DFT results

monoclinic GaAl₃N₃As (Pm) was studied in DFT-PBEsol, where its lowest ω_opt(Γ) (< 0 if imaginary) equals 94.81 1/cm.
Na5F4Br (I4/m) was studied in DFT-PBEsol (remark: doubtful), where its harmonic mean of the directional hole effective masses equals 5.177 m_e.
trigonal CsLiGeF₆ (P312) was studied in HISS (remark: doubtful), where its harmonic mean of the directional hole effective masses equals 2.192 m_e.
Ta2NbC2 (C2/c) was studied in DFT (r2SCAN), where its formation energy per atom equals -0.7 eV per atom.